First-principles data

hybrid DFT (HSE06) gives CdCl2-type nickel chloride ((0001)-plane biaxial strain: +2%) a net magnetization of 0.67 μB per atom.